{"formula": "Al2AsIn3P4", "sg": "C2", "case": "(100) surface plane, 13.6-Å-thick slab", "xc": "r2SCAN", "ionization potential [eV]": 4.70}